DFT results

aqueous [SbF(OH)$_{2}$(H$_{2}$O)] complex, singlet seesaw complex | B3LYP-D4/C-PCM with no outer waters | Sb–F bond length: 2.021 Å | Sb–O(hydroxide) bond distance: 2.015 Å | Sb–O(water) bond distance: 2.610 Å
[SbF$_{6}$]− in water, geometry: octahedral, multiplicity: 1 | B3LYP-D4/C-PCM with no outer waters | Sb–F bond length: 1.932 Å